Calculated properties

According to r²SCAN, Mg2Au3Ag4 in C2/m (at 20 GPa) has a DOS near EF (about ±0.2 eV) of 0.212 states/eV per atom.
At the r2SCAN+D3(BJ)-ATM level, beta-MoB in Cmcm (ε_[010] = +0.8%, uniaxial) (remark: doubtful: the k-mesh, or the interpolation on it, may be too coarse) shows a DOS near EF (about ±0.2 eV) of 0.433 states/eV per atom and an average vF of 5.973 10⁵ m/s.